* 4H-SiC (P6₃mc, No. 186), vacant C site complexed with an O substitutional on C (Va_{C}–O_{C}), 4H polytype, charge -1, spin 1/2, on the hexagonal site of C and the quasi-cubic site of C, about Cs symmetry, nucleus: C with 4 Si at 1.88 to 1.97 Å, 4.01 Å from the atom with the most spin, mean of 2 alike: PBEsol on HSE06 geometries isotropic ¹³C hyperfine coupling a 31.7 MHz, axial ¹³C hyperfine coupling b (A∥ = a + 2b) 2.18 MHz, net spin on the atom (in its Voronoi cell) 0.033 electrons